1. amorphous InGaZnO4 quenched at 270 K/ps, O atom (bonded to 1 In, 1 Ga and 1 Zn; 3.45 Å from the defect) at interstitial H (charge -1; as a hydroxyl; nearest metals In at 2.7 Å, In at 2.8 Å, Ga at 3.2 Å, In at 3.5 Å and Zn at 3.5 Å): DFT-r2SCAN (remark: not checked against measurements; a learned potential made the glass; it may ionize in a larger cell; metals trap two of the electrons, and in HSE06 such forms are almost never as stable as charge +1; without the cell's charged background, about 0.2 eV higher per unit of positive charge; with the core hole its sign may differ) initial-state O 1s binding energy relative to the average for oxygen in the defect-free film 0.16 eV, initial-state contribution to the O 1s binding energy shift, referenced to the same atom with no defect present -0.03 eV